Computed values

Within TM, the β-sodium azide(11-20) surface (t_film = 10.9 Å) (remark: doubtful: it includes the strain energy of another functional's geometry) is found to have an E_surf of 0.3 J/m2. Pd5Se4 in P21/c, monoclinic was studied in r2SCAN, where its electronic DOS in a window of about ±0.4 eV centered on the Fermi energy equals 0.432 states/eV per atom, its arithmetic mean of the Voigt and Reuss shear moduli equals 30.09 GPa, its aggregate Young's modulus Y (VRH) equals 82.76 GPa, its Poisson's ratio (Hill) equals 0.375, its polycrystalline longitudinal sound velocity equals 4.256 km/s and its transverse elastic wave velocity in the polycrystal equals 1.903 km/s. The (100) surface of TiNb2Si2 in P4/mbm (10.0 Å film) was studied in r²SCAN+SOC, where its WF equals 4.0 eV. Within r2SCAN, Au substituting for Hg (AuHg) in K2HgSiTe4 in I-42m, tetragonal (on 1 of 4 sublattice sites) is found to have a unit cell dimension a of 8.577 Å, a c-axis length of 7.281 Å, an average nearest-neighbor distance at the 4-coordinate dopant site of 2.793 Å and a change in average atomic volume of -0.801 %. The neutral vanadium vacancy (Vac_V) in V2Mo7 in P-3m1, trigonal (36-atom supercell) was studied in r²SCAN+rVV10+SOC, where its electronic DOS in a window of about ±0.4 eV centered on the Fermi energy equals 0.636 states/eV per atom. Within r²SCAN+rVV10, the (101) surface of Cu2CoBr4 in I-42m (14.8 Å film) is found to have an ionization potential of 5.7 eV. Within r2SCAN, Ti2Ta2CoRu3Al8 in Fmm2, orthorhombic is found to have an electronic DOS in a window of about ±0.4 eV centered on the Fermi energy of 0.618 states/eV per atom and a mixing enthalpy with respect to P4mm TiTaCo2Al4 and P4mm TiTaRu2Al4 of 11.98 meV/atom. The neutral Hf vacancy (VHf) (site 2 of 2) in BaSr2Hf3O9 in P4/mmm, tetragonal (supercell size: 30 atoms, reference: pure elements) was studied in HSE06 (remark: doubtful: it includes the strain energy of another functional's geometry), where its E_f equals 19.8 eV. the Fe2Pd8Sb(100) surface in C2/m, monoclinic (t_film = 6.7 Å) was studied in PBEsol, where its E_surf equals 2.1 J/m2. Within optB86b-vdW, the (0001) surface of Pd3Zn2Al2 in R-3m (20.4 Å film) is found to have a WF of 4.5 eV. Within revTPSS, the (11-20) surface of MgPbSnSe3 in P3m1 (6.2 Å film) is found to have an ionization potential of 4.6 eV. Mg2Hf2Pt3 in R-3m, rhombohedral was studied in r2SCAN, where its electronic DOS in a window of about ±0.4 eV centered on the Fermi energy equals 0.413 states/eV per atom. Zr substituting for Ag (ZrAg) in AgBC4N4 (silver tetracyanoborate) in P-43m, cubic (on 1 of 4 sublattice sites) was studied in PBEsol, where its total spin moment per cell equals 1 Bohr magnetons and its highest spin magnetic moment among all atomic sites equals 0.255 Bohr magnetons. LaCrS3 in Pnma, orthorhombic was studied in WC, where its highest spin magnetic moment among all atomic sites equals 2.878 Bohr magnetons. Within PET-OMat-S (machine-learned potential), Nb8Cu3NiAl12 in R-3m, rhombohedral is found to have an elastic constant C44 of 99.54 GPa, a largest normal-mode wavenumber at the simulation cell's Brillouin-zone center of 519.7 1/cm, a mixing enthalpy with respect to R-3m Nb2CuAl3 and R-3m Nb2NiAl3 of -1.978 meV/atom, a Poisson's ratio (Hill) of 0.210, a polycrystalline longitudinal sound velocity of 6.846 km/s and a transverse elastic wave velocity in the polycrystal of 4.150 km/s. the InGa2P3(100) surface in C2, monoclinic (t_film = 5.9 Å) was studied in r2SCAN, where its E_surf equals 0.9 J/m2.